Ni<sub>2</sub>GdP<sub>2</sub> (I4/mmm, no. 139), +1.6% uniaxial strain along [100] by r²SCAN => density of states within about 0.2 eV of the Fermi level 0.313 states/eV per atom, spin polarisation near the Fermi level 1.04 %, largest spin moment on one atom 6.781 μB
GaInTi<sub>2</sub> (P4/mmm, no. 123) by TPSS => density of states within about 0.2 eV of the Fermi level 0.723 states/eV per atom, mean Fermi velocity 3.330 10⁵ m/s
Cr<sub>2</sub>Hf<sub>3</sub>C<sub>2</sub>N<sub>3</sub> (I4mm, no. 107) by LDA => density of states within about 0.2 eV of the Fermi level 0.406 states/eV per atom, spin polarisation near the Fermi level 44.74 %, largest spin moment on one atom 2.834 μB
CsCl-type RuTi, +2.25% shear strain between [110] and [001] by HSE06 => density of states within about 0.2 eV of the Fermi level 0.151 states/eV per atom, mean Fermi velocity 8.566 10⁵ m/s
SnCdSeTe (R3m) by r²SCAN => density of states within about 0.2 eV of the Fermi level 0.087 states/eV per atom
WCo3 (P4/mmm) by PBEsol+SOC => density of states within about 0.2 eV of the Fermi level 1.012 states/eV per atom, largest spin moment on one atom 1.721 μB, largest orbital moment on one atom, in size 0.064 μB
Ca<sub>2</sub>N<sub>2</sub>Br (C2/c, no. 15) by PBEsol (remark: doubtful: the average over energy may be far from the value at the Fermi level itself, and can even change the other way) => density of states within about 0.2 eV of the Fermi level 0.417 states/eV per atom
Al<sub>2</sub>Nb<sub>3</sub> (P4/mbm, no. 127) by vdW-DF-C09 => density of states within about 0.2 eV of the Fermi level 0.415 states/eV per atom